Simulation summary

Formula, Space group, System, Theory, Result
tetragonal Al2Ga2Au3CuTe8, P-4, temperature: 300, r2SCAN+rVV10, lattice thermal conductivity along c at 300 K by the Boltzmann equation in r2SCAN 0.33 W/(m K)
TaMoO4, I41md, -, "HSE06, on the structure from r2SCAN+U", electronic permittivity 5.66